Crystal, Space group, System, Theory, Specific surface energy [J/m²]
TaFeGe, "Pnma, no. 62", "(112) face, no spin", DFT (PBEsol), 2.23